Computed values

α-quartz GeO2 (P3_121), hafnium–vacancy complex (Hf_Ge–V_O), in the q = +2 charge state by r2SCAN -> O Bader charge (one atom, 2.3 Å from the defect center) -1.19 e, O Bader charge (one atom, 2.7 Å from the defect center) -1.22 e, Ge Bader charge (one atom, 2.8 Å from the defect center) 2.48 e, O Bader charge (one atom, 2.8 Å from the defect center) -1.23 e, O Bader charge averaged over 2 atoms located 3.0 Å from the center of the defect -1.23 e, O Bader charge (one atom, 3.2 Å from the defect center) -1.27 e
gas-phase ion-pair formation e⁻ + Y(SMe)3 → Y(SMe)2⁺ + SMe⁻ + e⁻ by CCSD(T)//ωB97X-D3(BJ) (remark: not checked against measurements) -> minimum energy thermochemically required for the reaction at 0 K 7.89 eV
H-covered Si(110) with one adatom bound to each topmost Si, etch step H2O2(g) → H2O (near the surface, with no covalent bond to it) + O (on the site's own Si and its neighbour Si), with the surface's Si-Si (the named bond) parted (the first reaction of H2O2 near the Si-Si chain bond of (*Si)(*SiH)Si(OH)2; once the site has reacted with 1 H2O), periodic slab with a lateral area of 1.25 nm² by transition-state theory on rev-vdW-DF2//r2SCAN+rVV10 (remark: r2SCAN+rVV10 missed its lab check on barriers; another bond may react more easily) -> log10 of the forward rate per vacant site (s⁻¹) from the gas at a reactant partial pressure of 1 Torr and 25 °C 0.8, log10 of the forward rate per vacant site (s⁻¹) from the gas at a reactant partial pressure of 1 Torr and 250 °C 1.1, log10 of the forward rate per vacant site (s⁻¹) from the gas at a reactant partial pressure of 1 Torr and 600 °C 1.5, log10 of the forward rate constant (s⁻¹) at 25 °C, starting from the adsorbed reactant 3.2, log10 of the forward rate constant (s⁻¹) at 250 °C, starting from the adsorbed reactant 7.1, log10 of the forward rate constant (s⁻¹) at 600 °C, starting from the adsorbed reactant 9.4
hydroxylated (0001) surface of hexagonal La2O3 with 10.0 OH groups per nm², reaction O-H* + Zr(NEtMe)4 → O-Zr(NEtMe)3* + HNEtMe (first ligand exchange), 1.20 nm² slab cell by r2SCAN+rVV10 (remark: not checked against measurements; includes a rearrangement after desorption) -> desorption energy of the gas-phase product -0.14 eV
one Cl atom on free-standing monolayer h-BN with a four-vacancy pore of one removed N and its three neighbours, its 6 rim atoms exchanged for O by rev-vdW-DF2 on r2SCAN+rVV10 geometries (remark: barely checked against measurements; a site away from the opening is lower) -> adsorption energy E_ads at the most favourable site (referenced to the free atom, positive means bound) 0.42 eV, ΔE relative to ½ Cl2, deepest site 1.00 eV, change in adsorption energy from the pristine sheet to the deepest site, negative if more strongly bound 0.32 eV
reaction Rh(acac)(cod)* → Rh(cyclo[CCH2CH2CHCHCH2CH2CH])(acac)* + H* on Rh(211) precovered with 4.5 Si per nm², 1.78 nm² cell, acac: acetylacetonate, cod: 1,5-cyclooctadiene by RPBE//rev-vdW-DF2 (remark: the clean surface was searched harder than the layer; it binds differently on the clean surface) -> ΔE_a,app (covered − clean), with gas-phase reference states 0.81 eV
Ir (Fm-3m), step running along the [1-12] direction on the (110) facet, not reconstructed, height of one monolayer by r2SCAN+rVV10 on rescaled PBEsol geometries (remark: not checked against measurements; not converged with the slab's thickness or the k-mesh; fitted to a few narrow terraces) -> step-step interaction coefficient A (energy per unit length A/w², terrace width w) 523 meV Å
Ru(0001), with a quarter layer of O in hcp hollows (2×2), band of the Hf-O stretch of O bonded to Hf and two Ru (one mode per cell) at the reacting site after the step HfCl4 → HfCl3* + Cl*, lateral cell size 1.0 nm² by PBEsol (remark: not checked against measurements; the product may have lower forms) -> integrated IR absorption intensity per cell, polarised along the surface normal 6.0 km/mol